Computed values

r2SCAN run on PZT 50/50 (R3m), Re-on-Zr substitution (Re_Zr) (remark: the spin is unsure) finished: N_unpaired (q = -3) = 0.0, Re site-projected magnetic moment inside the PAW augmentation sphere, defect charge +2 = 0.73 Bohr magnetons, Re site-projected magnetic moment inside the PAW augmentation sphere, defect charge +1 = 1.50 Bohr magnetons, Re site-projected magnetic moment inside the PAW augmentation sphere, defect charge 0 = 2.29 Bohr magnetons, Re site-projected magnetic moment inside the PAW augmentation sphere, defect charge -1 = 1.86 Bohr magnetons, Re site-projected magnetic moment inside the PAW augmentation sphere, defect charge -2 = 1.34 Bohr magnetons